First-principles data

Formula; Symmetry; Case; Theory; Remark; Result
In₃GaS₆; R3, rhombohedral; -; MACE-MPA-0 (machine-learned potential); -; mean atomic volume 21.6 Å^3/atom
RuNbCN; P6̄m2, hexagonal; -; r²SCAN; -; "electronic DOS in a window of about ±0.2 eV centered on the Fermi energy 0.717 states/eV per atom; Fermi velocity averaged over the Fermi surface 4.077 10⁵ m/s"
BaSrTi₂O₆; P4/mmm, tetragonal; uniaxial strain ∥ [001]: -0.75%; rigid-ion Morse (force field); without LO-TO splitting; maximum zone-center phonon frequency (no LO-TO splitting) 698 cm^-1
ScAg₂; I4/mmm, tetragonal; -; revTPSS; doubtful: it includes the strain energy of another functional's geometry; formation energy per atom -0.30 eV/atom
Nb₂AsP; Imm2, orthorhombic; under biaxial strain of +1% in the (001) plane; PBE; -; lowest q = 0 optical phonon frequency ν_opt (minus sign if imaginary) 152.3 cm^-1
PbBiGaTe4; I-4m2; -; PBEsol; doubtful; electronic DOS in a window of about ±0.2 eV centered on the Fermi energy 0.376 states/eV per atom
CdCoO₂; P4̄m2, tetragonal; uniaxial strain ∥ [110]: +1%; PBE; -; theoretical energy band gap 0.00 eV
Hf₃Ru₃As₂P; P6̄, hexagonal; +3% (112̄0) biaxial strain, out-of-plane dimension fixed; PBE; -; theoretical energy band gap 0.00 eV
NaInSe₂; R3̄m, rhombohedral; uniaxial strain ∥ [11̄00]: +1.2%; PET-OMat-S+D3(BJ) (machine-learned potential); -; lowest q = 0 optical phonon frequency ν_opt (minus sign if imaginary) 93.16 cm^-1
PtNi₃Al₄; P4/mmm, tetragonal; -; PBE; -; mean atomic volume 12.8 Å^3/atom
Ba3ZrTi2O9; Amm2; -1% biaxial strain in the (001) plane; PET-OMAD-S (machine-learned potential); -; mean atomic volume 13.1 Å^3/atom
HfPd₂Te₄Se₂; P3m1, trigonal; under biaxial strain of +1.6% in the (0001) plane; PBE+D3(BJ); -; strain perpendicular to the (0001) plane -1.584 %